DFT results

Task: estimate the DFT-PBEsol result for CaCoPdGe2 (100) [I-4m2, tetragonal] (4.1-Å-thick slab).
Answer: surface energy γ 1.28 J/m^2

Q: What does PBEsol+SOC give for L12 Ni3Fe [Pm-3m]?
A: The net magnetic moment μ is 1.16 μB/atom.
When it is measured, the saturation moment per atom is 1.22 μB (single crystal, 300 K, atomically ordered, volume magnetization).

Task: estimate the DFT-PBEsol result for CdZn3S3Te (010) [Cm, monoclinic] (7.9-Å-thick slab).
Answer: surface energy γ 0.22 J/m^2

Q: What does WC give for the Bi_Te defect (next to 3 Ti) in a sheet of ZrTi3Te8 (1/24 substitution) (remark: doubtful)?
A: The work function φ is 5.09 eV.

Q: What does evGW0@r2SCAN give for copper zinc silicon selenide (Cu2ZnSiSe4) [Pmn21, orthorhombic]?
A: The computed widest band gap in the vicinity of the Fermi level is 1.244 eV and the computed energy of the lowest unoccupied state relative to the highest occupied state is 1.244 eV.
In experiments on it, the band gap is 2.2 eV (orthorhombic, wurtzite-derived).

Task: estimate the RS-DDH result for Rb2As3 [Fmmm, orthorhombic].
Answer: computed widest band gap in the vicinity of the Fermi level 1.325 eV and computed energy of the lowest unoccupied state relative to the highest occupied state 1.325 eV

Task: estimate the PET-OMat-S (machine-learned potential) result for TiNb5Ni9 [Cm, monoclinic].
Answer: K_0 183 GPa

Q: What does r2SCAN+rVV10 give for ScSbS3 [P21/m, monoclinic]?
A: The average electron effective mass is 0.72 m_0.

Q: What does DFT-r2SCAN give for a neutral Sr vacancy in Sr2ScNbO6 [C2/m] (30-atom cell)?
A: The cell spin magnetic moment is 2 Bohr magnetons and the highest spin moment of any atom is 0.371 Bohr magnetons.

Task: estimate the DFT-HSE06 result for Ag substituting for Pd in Sc5Pd4Si6 [Immm] (25% Ag) (remark: doubtful: the average over energy may be far from the value at the Fermi level itself, and can even change the other way).
Answer: DOS within ~0.4 eV of E_F 0.243 states/eV per atom

Task: estimate the DFT-r2SCAN result for stannic sulfide (SnS2) [Fd-3m, cubic].
Answer: modulus of rigidity (Hill average) 29.84 GPa, E_VRH 73.39 GPa, c11 72.28 GPa, c12 31.75 GPa, c44 38.67 GPa and Hill-averaged Poisson ratio 0.230

Task: estimate the DFT-HSE06 result for a neutral Mo vacancy (next to 8 W) in W2Mo5 [I4/mmm] (35-atom cell).
Answer: DOS within ~0.4 eV of E_F 0.451 states/eV per atom